First-principles data

Sr on Zr's site next to Ta on Zr's site in monoclinic ZrO2 (space group P21/c) was studied in r2SCAN meta-GGA (remark: the host may rearrange around Sr_Zr–Ta_Zr(+1)), where its metastable transition level above valence band (+1/0) equals 0.34 eV.